Crystal	Symmetry	Method	Remark	Enthalpy of formation [eV atom⁻¹]
BaSrSn$_2$Zn$_2$Sb$_4$	Cm, #8	OFR2	doubtful: it includes the strain energy of another functional's geometry	-0.46